According to r²SCAN+rVV10, Pm-3m ScPd3(100) on I-42d CuBS2(110) has a shortest distance across of 2.15 Å and an interface dipole of -0.535 eV.